Calculated properties

When the gas-phase reaction InH2(OiPr) → InH2(OH) + propene is calculated with PBE0-D3(BJ) (remark: not checked against measurements), the reaction enthalpy at 298 K is 65.4 kJ/mol and the ΔS of reaction at T = 298 K and p = 1 bar is 167 J/(mol K).

We ran DFT-r2SCAN on B-substituted wurtzite AlN (25% of all cation sites) with neighboring c-plane cation layers filled one by one (stress-free, Al36B12N48 cell, uniform polarization reversal through the layered hexagonal structure) (remark: the same calculation in r2SCAN+rVV10 missed its lab check; real films switch at far lower fields) and found that its forward-switching intrinsic Ec, from the steepest gradient of the energy–polarization path is 58.1 MV/cm and its Ec (intrinsic, max. path slope, backward) is 58.0 MV/cm.

When CH3NH* dissociation to CH3* + NH* on Mo3Si(110)-Si is calculated with harmonic transition-state theory on r2SCAN+rVV10//rev-vdW-DF2 (remark: the same calculation in rev-vdW-DF2 missed its lab check on barriers), the log10(kf/s⁻¹) at 200 °C is -7.7, the log10(kf/s⁻¹) at 300 °C is -4.1, the log10(kf/s⁻¹) at 400 °C is -1.6 and the base-10 logarithm of the per-site reverse rate constant in s⁻¹ at 300 °C and unit coverages is -7.4.

We ran scalar-relativistic r2SCAN on the Te + Tl system (two neutral atoms in free space) (lowest electronic state found) and found that its ΔE from the lowest to the next-lowest electronic configuration found at R = 0.45 Å is 0.36 eV, its ΔE from the lowest to the next-lowest electronic configuration found at R = 0.5 Å is 0.35 eV, its ΔE from the lowest to the next-lowest electronic configuration found at R = 0.6 Å is 0.04 eV, its ΔE from the lowest to the next-lowest electronic configuration found at R = 0.7 Å is 0.41 eV, its ΔE from the lowest to the next-lowest electronic configuration found at R = 0.8 Å is 0.16 eV and its ΔE from the lowest to the next-lowest electronic configuration found at R = 0.9 Å is 0.30 eV.

We ran r2SCAN+rVV10 on a gain peak (mostly the symmetric C-H stretch of CH3 bonded to Si) in the infrared difference spectrum (after less before, reacting groups only, field normal to the surface, 20 cm-1 line width) of the step O-H* + SiMe3Cl → O-SiMe3* + HCl on hydroxylated α-Al2O3(0001) surface with 15.3 bridging OH groups per nm² (1.4 nm² cell) (remark: such values missed their lab check in r2SCAN+rVV10; the product may have lower forms) and found that its harmonic frequency is 3011 cm^-1.

When NH3 adsorbed on GaN(0001), with NH2 on three in four of the top Ga atoms and NH3 on the rest (coverage 0.95 per nm², intact) is calculated with r2SCAN+rVV10 (remark: not checked against measurements; the slab has an unscreened polarization field), the energy of adsorption, negative when adsorption is favorable is -0.29 eV.

When the decomposition of chemisorbed or physisorbed AlBr2I to surface-bound AlBrI and Br on Al/Sc-terminated Al3Sc(111) is calculated with r2SCAN+rVV10//rev-vdW-DF2 (remark: this method puts whole depositions too far uphill), the reaction energy with each species adsorbed separately is -0.09 eV.

When dissociative electron ionisation of an isolated CF3CF=CH2 molecule into CF3CCH2⁺, atomic fluorine and 2 outgoing electrons (parent molecule: 2,3,3,3-tetrafluoropropene) is calculated with r2SCAN-D4//ωB97X-D3(BJ), the Eth (thermochemical, 0 K) is 14.44 eV.